Calculated properties

formula & space group & case & functional & remark & result \\
\hline
K2TaNbO6 & I4mm & Hf substituting for Nb, 1 in 4 & PBEsol+U & doubtful & total magnetic moment per cell 0.408 μ_B; largest local magnetic moment (spin contribution) 0.025 μ_B \\
Zn$_{2}$In$_{2}$O$_{5}$ (zinc indium oxide) & R3m & (11$\bar{2}$0) slab, 6.9 Å thick layer & HSE06 & - & VBM depth below vacuum 6.63 eV \\
Ti$_{2}$NbMoSe$_{8}$ (titanium niobium molybdenum selenide) & Cm & - & r2SCAN+rVV10 & - & spin polarisation near the Fermi level 18.59 % \\
Mg2ZnS2Se & Cmc21 & (110) surface, 12.0 Å film & PBEsol & - & EA 3.53 eV \\
CaMg$_{3}$Al$_{8}$ intermetallic & P3m1 & point defect Ga$_\text{Al}$ (site 4 of 4), 1 out of 24 & PBEsol & - & energy of substitution -0.21 eV \\
AgAsPbS$_{3}$ & P2$_{1}$/c & (001) slab, 3.6 Å thick layer & HISS+SOC & - & VBM depth below vacuum 6.04 eV \\
PtNi$_{5}$ intermetallic & P$\bar{3}$m1 & (10$\bar{1}$0) slab, 8.9 Å thick layer & HSE06 & - & electron work function 4.50 eV \\
Y$_{3}$MnAl$_{3}$Ge$_{2}$ (yttrium manganese aluminum germanide) & P$\bar{6}$2m & - & LDA & - & total magnetic moment per atom 0.16 μB/atom \\
BaCoSi$_{2}$ (barium cobalt silicide) & - & (100) film, slab thickness of about 10 Å, indexed in the ordered cell, Ba atoms nearest the surface replaced with Ca & SOGGA & - & electron work function 3.83 eV \\
AsCa$_{2}$Cu$_{2}$P & P$\bar{6}$m2 & - & optB86b-vdW & doubtful: it includes the strain energy of another functional's geometry & heat of formation -0.88 eV/atom \\
As$_{3}$Co$_{2}$Fe$_{2}$PPd$_{4}$ & Fmm2 & - & MACE-MPA-0 (machine-learned potential) & - & polycrystalline transverse sound velocity 2.184 km/s; elastic-constant Debye temperature T$_{D}$ 307.3 K \\
MgCdZn$_{2}$O$_{4}$ (magnesium cadmium zinc oxide) & I$\bar{4}$m2 & (100) slab, 8.8 Å thick layer & HSEsol & - & computed band gap 2.02 eV \\
CaPd$_{3}$Si$_{2}$ (calcium palladium silicide) & Imm2 & point defect Ta$_\text{Ca}$ (site 2 of 2), 1 out of 6 & HSE12s & - & electronic DOS in a window of about ±0.4 eV centered on the Fermi energy 0.342 states/eV per atom \\
BiSiTe$_{3}$ & R$\bar{3}$ & - & r2SCAN & doubtful: it includes the strain energy of another functional's geometry & heat of formation -0.23 eV/atom \\
Tl2CrFeF6 & I4/mmm & Zn substituting for Tl, 1 in 6 & vdW-DF-C09 & doubtful: it includes the strain energy of another functional's geometry & energy of substitution 1.77 eV \\
Cs$_{3}$AgF$_{4}$ (cesium silver fluoride) & Immm & (100) slab, 10.1 Å thick layer & HISS & - & EA 1.14 eV \\
VPt$_{4}$Pd$_{2}$ intermetallic & C2/m & (001) slab, 12.2 Å thick layer & PBEsol & - & electronic DOS in a window of about ±0.2 eV centered on the Fermi energy 1.217 states/eV per atom \\
Nb$_{2}$WCu$_{2}$Al$_{4}$ intermetallic & Cm & - & r2SCAN & - & volume 15.0 Å³ per atom \\
CN$_{4}$Si$_{3}$ & Pm & - & r2SCAN & - & effective mass of electrons 0.53 mₑ \\
S$_{2}$SnTe$_{2}$Zr & Pm & sheet, 5 layers thick & HSE06+D3(BJ) & doubtful & electron work function 5.64 eV \\
InMnVF$_{6}$ (indium manganese vanadium fluoride) & P312 & (11$\bar{2}$0) slab, 11.0 Å thick layer & r2SCAN+rVV10 & - & total magnetic moment per atom 0.78 μB/atom \\
cubic calcium metasilicate perovskite & - & point defect Re$_\text{Si}$, 1 out of 8 & r2SCAN & - & total magnetic moment per cell 3 μ_B; largest local magnetic moment (spin contribution) 1.553 μ_B \\
Sc$_{2}$Zn$_{3}$In$_{3}$ intermetallic & Pmmm & - & MACE-MPA-0 (machine-learned potential) & - & G$_{VRH}$ 36.66 GPa; isotropic Young's modulus in the Voigt–Reuss–Hill (VRH) scheme 92.62 GPa; Poisson's ratio from the Hill-averaged bulk and shear moduli 0.263 \\
HfPtGa intermetallic & P$\bar{6}$2c & point defect Sn$_\text{Ga}$, 1 out of 12 & LDA & - & electronic DOS in a window of about ±0.4 eV centered on the Fermi energy 0.341 states/eV per atom \\